Calculated properties

cubic Er3Ni6Al2 (No. 229) was studied in r²SCAN, where its real relative permittivity (n² − k²) at 633 nm equals -11 and its dielectric loss factor ε″ at 633 nm wavelength equals 35.

monoclinic Tl2MoBr4Cl2 (No. 12) was studied in r2SCAN+U+rVV10, where its Curie–Weiss temperature equals -15 K.

Within r²SCAN, tetragonal RuPt8 (No. 139) is found to have a mean net atomic charge of Ru from Bader analysis of 0.65 e and a mean net atomic charge of Pt from Bader analysis of -0.08 e.

Within r²SCAN, Ca4AgAu5 (P4/mmm) is found to have a density of states at the Fermi level with spin-orbit coupling of 0.46 per eV per atom.

orthorhombic VW14Mo (No. 65) was studied in r²SCAN, where its volume per atom equals 15.7 A^3/atom.

orthorhombic Ni2S (No. 36) was studied in r²SCAN, where its nickel 3d occupation number per atom equals 8.9, its occupied Ni 3d band centre relative to E_F equals -2.18 eV, its sulfur 3p occupation number per atom equals 4.6 and its occupied S 3p band centre relative to E_F equals -6.61 eV.

Within r2SCAN shifted to the HSE06 gap, K2(ClF4)(HF2) (P-1) is found to have a direct absorption onset at α = 1 μm⁻¹ of 5.93 eV, a calculated onset–gap separation (E_onset − E_gap) of 0.17 eV, a direct absorption onset at α = 10 μm⁻¹ of 6.44 eV, a direct absorption coefficient at 589 nm of 0.00 per μm and a η_max of an ideal 0.5 μm thick solar cell (direct transitions only) of 0.0 %.

trigonal MgHf (No. 164) was studied in r²SCAN, where its ρλ figure of merit along the worst transport axis equals 39.8 ×10⁻¹⁶ Ω m².